Task: estimate the SCAN+rVV10 result for the (0 1 0) surface of bismuth indium sulfide (Bi<sub>3</sub>InS<sub>6</sub>) (P2<sub>1</sub>/m) (8.0 Å thick film).
Answer: electron affinity χ 4.31 eV

Task: estimate the r2SCAN result for the (1 1 0) surface of AgBSe<sub>2</sub> (I-42d) (6.0 Å thick film).
Answer: electron affinity χ 3.74 eV

Task: estimate the N12 result for the (11-20) surface of barium copper antimonide (BaCuSb) (P6<sub>3</sub>/mmc) (9.1 Å thick film).
Answer: electron affinity χ 2.25 eV

Task: estimate the HISS result for the (0 0 1) surface of potassium copper sulfide (KCuS) (Pnma) (9.3 Å thick film).
Answer: electron affinity χ 2.29 eV

Task: estimate the rMS-RPBEl result for a film with its surfaces parallel to the (110) planes of PbSbO<sub>2</sub>I (thickness t ≈ 11 Å (ordered-cell indices), Cl substitution at the outermost I sites).
Answer: electron affinity χ 3.01 eV

Task: estimate the HSE06 result for the (11-20) surface of yttrium scandium gold germanide (YScAu<sub>2</sub>Ge<sub>2</sub>) (P3m1) (4.4 Å thick film) (remark: doubtful).
Answer: electron affinity χ 4.04 eV

Task: estimate the rMS-RPBEl result for the (100) surface of AgInSe2 (Pna21) (7.3 Å film).
Answer: electron affinity χ 4.24 eV

Q: What does rev-vdW-DF2 give for an atomically thin sheet of ZnPS<sub>3</sub> (R-3) (4-layer)?
A: The electron affinity χ is 4.15 eV.

Task: estimate the r²SCAN+D3(BJ) result for a sheet of MoReS4 (Cm) (1 layer).
Answer: electron affinity χ 4.43 eV

Q: What does HSE06 give for the (0 1 0) surface of ordered Mg<sub>0.25</sub>Cd<sub>0.5</sub>Zn<sub>0.25</sub>O (C2/m) (6.3 Å thick film)?
A: The electron affinity χ is 4.11 eV.

Task: estimate the HSE06+D3 result for an atomically thin sheet of GeAsSe (C2/m) (3-layer).
Answer: electron affinity χ 3.99 eV

Task: estimate the HSE06 result for the (110) surface of Ga3As2Sb (Cmc21) (12.1 Å film).
Answer: electron affinity χ 3.66 eV

Q: What does PBEsol give for the (10-10) surface of 2H-CuAlO<sub>2</sub> (P6<sub>3</sub>/mmc) (4.9 Å thick film)?
A: The electron affinity χ is 3.40 eV.

Q: What does r2SCAN give for a (001) film of ScAlN2 (about 8 Å thick ({100} on the underlying cubic axes), with In for the outermost Sc)?
A: The electron affinity χ is 2.13 eV.

Q: What does LDA give for the (1 0 0) surface of lead tin selenide (Pb<sub>4</sub>SnSe<sub>5</sub>) (C2/m) (12.4 Å thick film)?
A: The electron affinity χ is 4.13 eV.

Q: What does LDA give for the (11-20) surface of Y<sub>2</sub>CS (P6<sub>3</sub>/mmc) (9.2 Å thick film)?
A: The electron affinity χ is 3.56 eV.